Calculated properties

Calculations on a near-interfacial H_i defect in the a-HfO2/single-layer WSe2 heterostructure (0.4 Å into the monolayer WSe2 from interface 1, bonded to 1 O at charge +1, bonded to 1 Hf at charge -1) with HISS (remark: one site in one model; shallow levels aren't counted; its depth differs with its charge) yield an energetically favoured charge state with the Fermi level at the valence-band maximum of single-layer WSe2 of 1 e and a stable charge state with the Fermi level at the conduction band minimum of monolayer WSe2 of -1 e.